H/Ge(111) at a coverage of one H on every top-layer Ge atom, etch step (*Ge)Ge(OH)3 + HF(g) → *GeH + GeF(OH)3(g) (HF breaking the last Ge-Ge back bond), 1.25 nm² slab model by r²SCAN+rVV10 → ΔZPE‡ (relative to the adsorbed state) -0.14 eV, zero-point correction to the barrier measured from the separated reactants -0.03 eV, ZPE correction to the reactant adsorption energy 0.11 eV, ZPE(separated products) − ZPE(separated reactants) -0.02 eV
SiO2(101) (α-cristobalite) with a surface hydroxyl density of 4.9 nm⁻² in the form of single silanols, etch step (*NH)3SiF + HF(g) + NH3(g) → (*NH)2SiF2 + *NH2 + NH3(g) (HF breaking the Si-N back bond, with NH3 as the proton's relay; NH in place of three of the site's O neighbours), A = 1.63 nm² per surface cell by r²SCAN+rVV10 (remark: the saddle covers only a later part of the step; the saddle covers only part of the step) → zero-point energy correction to the activation barrier, relative to the adsorbed state -0.03 eV, ΔZPE‡ (separated reactants → TS) 0.19 eV
(100) silicon with a 2×1 dimer reconstruction and every dimer atom singly Cl-terminated, etch step (*Si)2(*SiCl)SnCl + Cl2(g) → (*Si)2SnCl2 + *SiCl2 (Cl2 breaking the Sn-Si dimer bond; Sn in place of the reacting Si atom), 1.18 nm² slab model by r²SCAN+rVV10 (remark: a state is metallic, and so sensitive to the k-mesh; its electronic state is in doubt) → ΔZPE‡ (relative to the adsorbed state) -0.02 eV, zero-point correction to the barrier measured from the separated reactants 0.00 eV